Computed values

| compound | symmetry | system | method | volume [Å^3/atom] |
|---|---|---|---|---|
| Lu1.25In0.75O3 | Ia-3, cubic | randomly substituted solid solution | DFT-r2SCAN | 14 |